DFT results

interstitial Si near the interface of SiO2 on Si(001) (model 3), 2.3 Å into the amorphous SiO2 from interface 1, bonded to 2 O + 2 Si at charge +2, bonded to 3 Si at charge -2, Fermi level at the VBM of Si, against Si by HISS (remark: one site in one model; includes a wider rearrangement of the stack; the defect moves or rebonds away from this site; its depth differs with its charge; not checked against measurements) → defect formation energy E_f for q = +2 1.41 eV, defect formation energy E_f for q = +1 1.70 eV
SiH3SiH2SiH2 on dmap-precovered Ni/Si-terminated NiSi(111) (1.9 dmap/nm²), 1.54 nm² cell, dmap: 1-dimethylamino-2-propoxide by optB88-vdW//rev-vdW-DF2 (remark: the same calculation in rev-vdW-DF2 missed its lab check on clean surfaces; the layer has a lower arrangement that the search missed) → formation energy referenced to gas-phase SiH4 and H2 -1.24 eV
cyclo[CH2CH2CH2CH2CH] adsorbed on Al-terminated Ni2Al3(10-11) by RPBE//rev-vdW-DF2 (remark: the same calculation in rev-vdW-DF2 missed its lab check) → formation energy referenced to gas-phase CH4 and H2 4.39 eV
cyclo[CH(SiI)CHCHCHCH] adsorbed on Co/Si-terminated CoSi2(110) by rev-vdW-DF2 (remark: this method missed its lab check) → E_f (vs. HI(g), SiH4(g), CH4(g), H2(g)) 3.47 eV